Calculated properties

Task: estimate the rev-vdW-DF2 result for WMo2Se6 [P3m1] (on the lattice of WMo2S6).
Answer: average nearest-neighbor distance 2.504 Å and average distance from the Se site to its 3 nearest neighbors 2.504 Å